transition-state theory on HSE06-D3(BJ)//r²SCAN+rVV10 run on adsorbate-free Si0.75Ge0.25(001)-(2×1) with its in-plane lattice constrained to that of Si (−1.0%), reaction SiH3CH3(g) → SiH2CH3* + H* (dissociative adsorption) at the two atoms of one dimer (bare Ge and bare Ge), lateral cell area of 2.36 nm² (remark: r2SCAN+rVV10 missed its lab check on barriers; one random arrangement of the alloy) finished: log10 k (s⁻¹) for barrier crossing from the adsorbed state, 800 °C = 9.2, log10 k (s⁻¹) for barrier crossing from the adsorbed state, 1000 °C = 9.7
transition-state theory on RPBE//r²SCAN+rVV10 run on (0001)-oriented α-Al2O3 with a hydroxylated surface, 15.3 bridge-bonded OH per nm², reaction O-AlMe(OiPr)* → O-AlMe(OH)* + MeCH=CH2 (alkene elimination; following O-H* + AlMe2(OiPr) → O-AlMe(OiPr)* + CH4; the grafted Al is bonded to one O and one OH of the surface), lateral cell area of 1.37 nm² (remark: not checked against measurements) finished: log10(k/s⁻¹) at 100 °C = -15.8, log10(k/s⁻¹) at 200 °C = -9.8, log10(k/s⁻¹) at 300 °C = -5.8, log10(k/s⁻¹) at 400 °C = -3.0
transition-state theory on ωB97M-V//r²SCAN+rVV10 run on H-covered Si(001)-2×1, reaction H* + H* → H2(g) (recombinative desorption) with one atom from each of two neighbouring top atoms that aren't dimerised (SiH-H and GeH-H), 2.36 nm² cell (remark: r2SCAN+rVV10 missed its lab check on barriers; a lower path may exist) finished: log10(k/s⁻¹) at 400 °C = -5.8, log10(k/s⁻¹) at 600 °C = -1.4, log10(k/s⁻¹) at 800 °C = 1.4, log10(k/s⁻¹) at 1000 °C = 3.3
transition-state theory on rev-vdW-DF2//r²SCAN+rVV10 run on biaxially strained H-covered Ge(001)-(2×1), ε = +1.5%, reaction H* + H* → H2(g) (recombinative desorption) with one atom from each of two neighbouring top atoms that aren't dimerised (GeH-H and GeH-H), lateral cell area of 2.64 nm² (remark: r2SCAN+rVV10 missed its lab check on barriers; a lower path may exist) finished: log10(k/s⁻¹) at 300 °C = -0.1, log10(k/s⁻¹) at 400 °C = 2.2, log10(k/s⁻¹) at 500 °C = 4.0
transition-state theory on r²SCAN+rVV10 run on NH2/NH-terminated β-Si3N4(0001) (6.0 and 6.0 nm⁻², respectively), reaction N-H* + SiH3(NiPr2) → N-SiH2(NiPr2)* + H2 (first ligand exchange), lateral cell size 1.50 nm² (remark: this method missed its lab check on barriers; a higher saddle may lie on the way) finished: log10 k for the surface reaction of the adsorbed reactant (k in s⁻¹, 100 °C) = -5.7, log10 k for the surface reaction of the adsorbed reactant (k in s⁻¹, 200 °C) = -2.0, log10 k for the surface reaction of the adsorbed reactant (k in s⁻¹, 300 °C) = 0.4, log10 k for the surface reaction of the adsorbed reactant (k in s⁻¹, 400 °C) = 2.2
transition-state theory on r²SCAN+rVV10 run on hydroxylated monoclinic HfO2(-111), with 2.3 terminal OH and 2.3 bridging OH per nm², reaction O-H* + AlMe2(OiPr) → O-AlMe(OiPr)* + CH4 (first ligand exchange), lateral cell size 1.31 nm² (remark: this method missed its lab check on barriers) finished: log10 k for the surface reaction of the adsorbed reactant (k in s⁻¹, 100 °C) = 5.7, log10 k for the surface reaction of the adsorbed reactant (k in s⁻¹, 200 °C) = 7.2, log10 k for the surface reaction of the adsorbed reactant (k in s⁻¹, 300 °C) = 8.3, log10 k for the surface reaction of the adsorbed reactant (k in s⁻¹, 400 °C) = 9.0
transition-state theory on HSE06-D3(BJ)//r²SCAN+rVV10 run on a-SiO2 with 4.1 OH/nm², reaction O-H* + (O)2AlMe* → (O)3Al* + CH4 (later ligand exchange; following O-H* + AlMe3 → O-AlMe2* + CH4 and then O-H* + O-AlMe2* → (O)2AlMe* + CH4; the grafted Al is bonded to two O and one OH of the surface), lateral cell area of 1.45 nm² (remark: r2SCAN+rVV10 missed its lab check on barriers; one patch of a glass that a learned potential made) finished: log10(k/s⁻¹) at 100 °C = -0.4, log10(k/s⁻¹) at 200 °C = 2.3, log10(k/s⁻¹) at 300 °C = 4.0, log10(k/s⁻¹) at 400 °C = 5.3
transition-state theory on ωB97M-V//r²SCAN+rVV10 with a CCSD(T) cluster correction run on otherwise H-covered 4H-SiC(0001) with bilayer steps, reaction CH3* → CH2* + H* (decomposition of an adsorbed fragment; the group's H moves to a surface C atom that is two bonds from its site) at two neighbouring atoms of a step's edge (C-CH3 and bare C), 2.62 nm² cell (remark: r2SCAN+rVV10 missed its lab check on barriers) finished: log10(k/s⁻¹) at 1100 °C = 7.8, log10(k/s⁻¹) at 1350 °C = 8.6, log10(k/s⁻¹) at 1600 °C = 9.2